Within DFT (PBEsol), F6 Mg2 Sn1 in P-62m (+1% uniaxial strain along [0001], other dimensions held) is found to have a mean distance to the closest neighbouring atom of 2.058 angstrom, a minimum first-shell coordination distance d_min of Sn of 2.450 angstrom and a longest center-to-vertex distance in the Sn coordination polyhedron of 2.450 angstrom.
Within hybrid DFT (HSE06), HgCd4SSe4 in R3m (on the lattice of HgZn4SSe4) is found to have a mean distance to the closest neighbouring atom of 2.474 angstrom and an avg. NN distance at the Cd site (4 neighbors) of 2.480 angstrom.
Ge6 S3 Se2 Te1 in Cm (+2.4% biaxial strain in the (001) plane, other dimensions held) was studied in DFT (PBEsol), where its mean distance to the closest neighbouring atom equals 2.580 angstrom, its minimum first-shell coordination distance d_min of S equals 2.463 angstrom and its longest center-to-vertex distance in the S coordination polyhedron equals 3.131 angstrom.
Within DFT (r2SCAN), Cr2 Nb3 in P4/mmm (on the lattice of W3Cr2) is found to have a mean distance to the closest neighbouring atom of 2.617 angstrom and a Nb-site bond distance averaged over the first neighbor shell of 2.775 angstrom.
Within DFT (r2SCAN), Mn8 V1 W3 in P3m1 (+2.4% biaxial strain in the (0001) plane, other dimensions held) is found to have a mean distance to the closest neighbouring atom of 2.454 angstrom, a minimum first-shell coordination distance d_min of Mn of 2.281 angstrom and a longest center-to-vertex distance in the Mn coordination polyhedron of 2.790 angstrom.
Within DFT (r2SCAN), Ni1 Pd1 Sn4 in P4/mmm (+2.25% uniaxial strain along [001], other dimensions held) is found to have a mean distance to the closest neighbouring atom of 2.751 angstrom, a minimum first-shell coordination distance d_min of Sn of 2.738 angstrom and a longest center-to-vertex distance in the Sn coordination polyhedron of 3.413 angstrom.
Within DFT (r2SCAN), Pb5S2SeTe2 in I4mm (+2.4% biaxial strain in the (110) plane, other dimensions held) is found to have a mean distance to the closest neighbouring atom of 2.936 angstrom, a minimum first-shell coordination distance d_min of Se of 2.848 angstrom and a longest center-to-vertex distance in the Se coordination polyhedron of 3.204 angstrom.
Fe1 Ni1 Pd1 V1 in P2/m (on the lattice of MnFePdNi) was studied in DFT (PBEsol), where its mean distance to the closest neighbouring atom equals 2.587 angstrom and its avg. NN distance at the V site (12 neighbors) equals 2.607 angstrom.
Mg1 Sn2 Y3 in P4/mmm (on the lattice of MgY3Ga2) was studied in DFT (r2SCAN), where its mean distance to the closest neighbouring atom equals 3.139 angstrom and its avg. NN distance at the Sn site (8 neighbors) equals 3.175 angstrom.
Within DFT (r2SCAN), FeB-type TiB (+2.4% biaxial strain in the (010) plane, other dimensions held) is found to have a mean distance to the closest neighbouring atom of 2.096 angstrom, a minimum first-shell coordination distance d_min of Ti of 2.383 angstrom and a longest center-to-vertex distance in the Ti coordination polyhedron of 2.630 angstrom.
Within DFT (r2SCAN), Hf3 Ir2 Nb3 Ru4 in P4/mmm (on the lattice of Hf3Zr3Ru4Ir2) is found to have a mean distance to the closest neighbouring atom of 2.815 angstrom and an avg. NN distance at the Nb site (8 neighbors) of 2.820 angstrom.
Within DFT (r2SCAN), Au2 Ge1 La1 Zn1 in P4/nmm (on the lattice of LaAu2ZnSn) is found to have a mean distance to the closest neighbouring atom of 2.754 angstrom and an avg. NN distance at the Ge site (5 neighbors) of 2.724 angstrom.
Co5 Nb4 V1 in P4/mmm (on the lattice of Nb4VRh5) was studied in DFT (r2SCAN), where its mean distance to the closest neighbouring atom equals 2.683 angstrom and its avg. NN distance at the Co site (12 neighbors) equals 2.782 angstrom.
Within hybrid DFT (HSE06), Cd1 Cs2 Se2 in Ibam (on the lattice of Cs2CdS2) is found to have a mean distance to the closest neighbouring atom of 2.995 angstrom and an avg. NN distance at the Se site (2 neighbors) of 2.661 angstrom.
Within hybrid DFT (HSE06), ordered Hg0.4Cd0.6S0.2Se0.8 in R3m (on the lattice of Hg2Zn3SSe4) is found to have a mean distance to the closest neighbouring atom of 2.517 angstrom and an avg. NN distance at the Cd site (4 neighbors) of 2.531 angstrom.
Within DFT (PBEsol), LiPd2In in Fm-3m (on the lattice of ZrPd2In) is found to have a mean distance to the closest neighbouring atom of 2.829 angstrom and an avg. NN distance at the Li site (8 neighbors) of 2.829 angstrom.
As1 Ni5 Tl1 in P4/mmm (on the lattice of Ni5AlAs) was studied in DFT (r2SCAN), where its mean distance to the closest neighbouring atom equals 2.333 angstrom and its avg. NN distance at the Tl site (12 neighbors) equals 2.573 angstrom.
Cd1 Mg2 S2 Te1 in Cmc21 (on the lattice of Mg2ZnS2Te) was studied in hybrid DFT (HSE06), where its mean distance to the closest neighbouring atom equals 2.471 angstrom and its avg. NN distance at the Cd site (4 neighbors) equals 2.645 angstrom.
Hg5 Ta1 in P4/mmm (on the lattice of TaAu5) was studied in DFT (PBEsol), where its mean distance to the closest neighbouring atom equals 2.859 angstrom and its avg. NN distance at the Hg site (12 neighbors) equals 2.893 angstrom.
Within DFT (PBEsol), PuRuB4 in Cmmm (+3% uniaxial strain along [010], other dimensions held) (remark: not the ground state) is found to have a mean distance to the closest neighbouring atom of 1.993 angstrom, a minimum first-shell coordination distance d_min of B of 1.753 angstrom and a longest center-to-vertex distance in the B coordination polyhedron of 1.894 angstrom.
Within DFT (r2SCAN), Hf1 Mg1 Sb2 Ti2 in I4mm (on the lattice of HfMgTi2Bi2) is found to have a mean distance to the closest neighbouring atom of 2.949 angstrom and an avg. NN distance at the Sb site (9 neighbors) of 3.005 angstrom.
orthorhombic antiperovskite Sr3SiO (+1.5% shear strain between [100] and [010]) was studied in DFT (r2SCAN), where its mean distance to the closest neighbouring atom equals 2.684 angstrom, its minimum first-shell coordination distance d_min of Si equals 3.185 angstrom and its longest center-to-vertex distance in the Si coordination polyhedron equals 3.573 angstrom.
Within DFT (r2SCAN), C8 Hf1 Mo2 Ta1 Zr4 in C2/m (+2% biaxial strain in the (001) plane, other dimensions held) is found to have a mean distance to the closest neighbouring atom of 2.290 angstrom, a minimum first-shell coordination distance d_min of Zr of 2.330 angstrom and a longest center-to-vertex distance in the Zr coordination polyhedron of 2.368 angstrom.
HgCl2 in Cmc21 was studied in r2SCAN+D3(BJ) (remark: doubtful), where its mean distance to the closest neighbouring atom equals 2.356 angstrom, its lattice constant a equals 4.604 angstrom and its Cl-site bond distance averaged over the first neighbor shell equals 2.356 angstrom.
ordered In0.75Al0.25P0.5Sb0.5 in P3m1 (+1% biaxial strain in the (10-10) plane, other dimensions held) was studied in DFT (r2SCAN), where its mean distance to the closest neighbouring atom equals 2.605 angstrom, its minimum first-shell coordination distance d_min of In equals 2.584 angstrom and its longest center-to-vertex distance in the In coordination polyhedron equals 2.860 angstrom.
Within hybrid DFT (HSE06), Na4LiI5 in R-3m (+2% biaxial strain in the (11-20) plane, other dimensions held) is found to have a mean distance to the closest neighbouring atom of 3.211 angstrom, a minimum first-shell coordination distance d_min of Na of 3.258 angstrom and a longest center-to-vertex distance in the Na coordination polyhedron of 3.287 angstrom.
PtLi7 in Fm-3m (+3% biaxial strain in the (001) plane) was studied in DFT (r2SCAN) (remark: doubtful), where its mean distance to the closest neighbouring atom equals 2.768 angstrom and its minimum first-shell coordination distance d_min of Li equals 2.768 angstrom.
Mg2 Sb3 V1 in Cmc21 (on the lattice of Mg2PSb3) was studied in DFT (r2SCAN), where its mean distance to the closest neighbouring atom equals 2.978 angstrom and its avg. NN distance at the V site (4 neighbors) equals 2.939 angstrom.
InAl6P7 in R3m (+2% uniaxial strain along [11-20], other dimensions held) was studied in hybrid DFT (HSE06), where its mean distance to the closest neighbouring atom equals 2.384 angstrom, its minimum first-shell coordination distance d_min of Al equals 2.360 angstrom and its longest center-to-vertex distance in the Al coordination polyhedron equals 2.410 angstrom.
Co2 Ge3 Ni5 Si1 in P3m1 (+1.8% shear strain between [1-100] and [11-20]) was studied in DFT (r2SCAN), where its mean distance to the closest neighbouring atom equals 2.319 angstrom, its minimum first-shell coordination distance d_min of Co equals 2.253 angstrom and its longest center-to-vertex distance in the Co coordination polyhedron equals 2.663 angstrom.
A 2D form of Ag1 F1 (-2% biaxial strain in its plane) was studied in DFT (r2SCAN), where its mean distance to the closest neighbouring atom equals 2.360 angstrom, its geometric thickness (center to center of the outermost atoms) equals 3.111 angstrom, its minimum first-shell coordination distance d_min of Ag equals 2.360 angstrom and its longest center-to-vertex distance in the Ag coordination polyhedron equals 2.360 angstrom.
Within DFT (r2SCAN), Ni2 Se3 in P21/m (on the lattice of Ti2Se3) is found to have a mean distance to the closest neighbouring atom of 2.422 angstrom and an avg. NN distance at the Ni site (6 neighbors) of 2.504 angstrom.